Calculated properties

* Ga₄Se₃S (Pm), point defect As_{Se} (site 3 of 3), 1-in-12 replacement: r²SCAN+D3(BJ) (remark: doubtful) net spin magnetisation per cell 0.001 μB, highest spin magnetic moment among all atomic sites 0.000 μB
* ZrHf₃O₈ (P4̄2m), point defect Sc_{Hf} (site 2 of 2), 1-in-6 replacement: DFT-LDA (remark: doubtful) net spin magnetisation per cell 0.000 μB, highest spin magnetic moment among all atomic sites 0.000 μB
* silicon dioxide (C2), point defect As_{O} (site 3 of 5), 1-in-16 replacement: r²SCAN+D3(BJ) net spin magnetisation per cell 1 μB, highest spin magnetic moment among all atomic sites 0.410 μB
* Gd2O3 (Ia-3), neutral Li interstitial, 40-atom cell: DFT (PBE) net spin magnetisation per cell 111 μB, highest spin magnetic moment among all atomic sites 6.770 μB
* AlInO₃ (R3c), point defect Pb_{In}, 1-in-8 replacement: PW91 net spin magnetisation per cell 0.926 μB, highest spin magnetic moment among all atomic sites 0.229 μB
* Mg₃SSe₂ (P3̄m1), point defect Al_{Mg} (next to 6 Se), 16.7% Al substitution: WC (remark: doubtful) net spin magnetisation per cell 0.138 μB, highest spin magnetic moment among all atomic sites 0.034 μB
* La2FeAlO6 (R-3), Si substituting for Al, 1 in 4: PBEsol+U net spin magnetisation per cell 19 μB, highest spin magnetic moment among all atomic sites 4.157 μB
* Hf₂SSe₃ (P3m1), point defect Bi_{S}, 1-in-4 replacement: r²SCAN+D3(BJ) (remark: doubtful) net spin magnetisation per cell 0.484 μB, highest spin magnetic moment among all atomic sites 0.151 μB
* SiGe (Pmma), point defect Ta_{Si}, 1-in-16 replacement: revPBE net spin magnetisation per cell 0.926 μB, highest spin magnetic moment among all atomic sites 0.860 μB
* ZnMgO₂ (P3m1), point defect N_{O} (site 1 of 8), 12.5% N substitution: r2SCAN meta-GGA (remark: doubtful: the moment doesn't fit the electron count, so bands are partly filled on this k-mesh) net spin magnetisation per cell 0.744 μB, highest spin magnetic moment among all atomic sites 0.429 μB
* Al₃Ga₅N₈ (Cm), point defect Cd_{Ga} (site 3 of 4), 1-in-10 replacement: PBE+D3 (remark: doubtful) net spin magnetisation per cell 0.124 μB, highest spin magnetic moment among all atomic sites 0.050 μB
* manganese(II) selenide (P3̄m1), neutral point defect Oᵢ, 36-atom supercell: LAK net spin magnetisation per cell 0.001 μB, highest spin magnetic moment among all atomic sites 4.276 μB
* NiCeAs (P6₃/mmc), neutral point defect V_{Ni}, 24-atom supercell: DFT (PBE) net spin magnetisation per cell 6.907 μB, highest spin magnetic moment among all atomic sites 0.682 μB
* rock-salt lead(II) telluride (Fm3̄m), point defect In_{Pb}, 1-in-16 replacement: DFT-LDA (remark: doubtful) net spin magnetisation per cell 0.410 μB, highest spin magnetic moment among all atomic sites 0.087 μB
* NbRuBa₂O₆ (P4/mmm), point defect N_{O} (next to 2 Nb), 16.7% N substitution: HSE06 hybrid DFT (remark: doubtful) net spin magnetisation per cell 2.079 μB, highest spin magnetic moment among all atomic sites 1.464 μB
* AlInP₂ (P4̄m2), neutral point defect V_{In}, 32-atom supercell: DFT (PBEsol) (remark: doubtful: the moment doesn't fit the electron count, so bands are partly filled on this k-mesh) net spin magnetisation per cell 0.741 μB, highest spin magnetic moment among all atomic sites 0.054 μB
* Cs2ReCl6 (Fm-3m), neutral Cs vacancy, 36-atom cell: DFT (PBE) net spin magnetisation per cell 11 μB, highest spin magnetic moment among all atomic sites 2.131 μB
* KRbH₂ (R3̄m), point defect Ba_{K}, 1-in-7 replacement: DFT-LDA (remark: doubtful) net spin magnetisation per cell 0.333 μB, highest spin magnetic moment among all atomic sites 0.019 μB
* SnSi₃C₄ (P4̄3m), point defect N_{C}, 1-in-16 replacement: TPSS (remark: doubtful) net spin magnetisation per cell 0.111 μB, highest spin magnetic moment among all atomic sites 0.004 μB
* Zn₂CdMgO₄ (P3m1), neutral point defect V_{O} (site 3 of 8), 48-atom supercell: DFT (PBE) net spin magnetisation per cell 0.000 μB, highest spin magnetic moment among all atomic sites 0.000 μB
* Cd2ZrO4 (I41/amd), N substituting for O, 1 in 16: AM05 net spin magnetisation per cell 0.999 μB, highest spin magnetic moment among all atomic sites 0.416 μB
* Al5P3As2 (R3m), Sn substituting for As (site 1 of 2), 1 in 8: PBE+D3(BJ) (remark: doubtful: the moment doesn't fit the electron count, so bands are partly filled on this k-mesh) net spin magnetisation per cell 0.556 μB, highest spin magnetic moment among all atomic sites 0.246 μB
* CsCNS (Pnma), point defect B_{C}, 25% B substitution: SCAN net spin magnetisation per cell 1 μB, highest spin magnetic moment among all atomic sites 0.459 μB
* rhombohedral chromium trichloride (R3̄), neutral point defect V_{Cl}, 32-atom supercell: r²SCAN+rVV10 (remark: doubtful) net spin magnetisation per cell 0.049 μB, highest spin magnetic moment among all atomic sites 3.022 μB